According to PBE+rVV10L, SrAl2ZrO6 (I-42m) (at 5 GPa) has a calculated E_g^dir of 2.856 eV. According to DFT-HSE06, cubic CsSnI3 has a calculated E_g^dir of 0.337 eV. At the HSE06@PBE level, BaCaZr2O6 (P4/mmm) shows a calculated E_g^dir of 5.457 eV. According to DFT-HSE06, Au2ZnO4 (I41/amd) has a calculated E_g^dir of 3.194 eV. According to DFT-HSE06, HfTiO4 (I-4m2) has a calculated E_g^dir of 4.080 eV. According to DFT-PBEsol, CdHgS2 (Cm) (+0.5% uniaxial strain along [100]) has a calculated E_g^dir of 0.225 eV. At the PBEsol+D3 level, InGaPAs (Cm) (-2.25% biaxial strain in the (001) plane) shows a calculated E_g^dir of 0.467 eV. At the DFT-r2SCAN level, SnSiGe2 (P-4m2) (+1.2% uniaxial strain along [001]) shows a calculated E_g^dir of 0.246 eV. At the optB88-vdW level, K3Sb2Cl9 (P321) ((0001)-plane biaxial strain: -3%) shows a calculated E_g^dir of 2.619 eV. At the HSE06@PBE level, ordered Sn0.5Ge2.5N4 (F-43m) (-0.8% uniaxial strain parallel to [001]) shows a calculated E_g^dir of 2.607 eV. According to DFT-PBE, Rb2PbSnIBr5 (Pmmm) has a calculated E_g^dir of 0.694 eV. At the optB86b-vdW level, TlGaSeTe (Fmmm) (-1.6% uniaxial strain parallel to [100]) shows a calculated E_g^dir of 0.287 eV.